Simulation summary

Fe$_{2}$NiSi$_{3}$ (space group Cmmm) was studied in r²SCAN, where its energy of formation equals -0.2 eV/atom.
Within r²SCAN, DyPdSb (space group F$\bar{4}$3m) is found to have an energy of formation of -1.3 eV/atom.
Ta$_{2}$Fe$_{3}$Co$_{4}$Pd$_{9}$ (space group P4/mmm) was studied in r²SCAN, where its energy of formation equals -0.1 eV/atom.
Within r²SCAN, Ir$_{4}$B$_{5}$ (space group P6$_{3}$/mmc) is found to have an energy of formation of -0.2 eV/atom.